Calculated properties

- Ta solute at the Σ9 (111)/(1̄1̄5)[11̄0] asymmetric tilt GB in fcc Cu, solute on the Cu site 1.4 Å away from the interface plane, boundary area of 1.00 nm² per solute atom: r²SCAN (remark: this method missed its lab check) segregation energy from a substitutional site in bulk Cu (negative if bound) -0.29 eV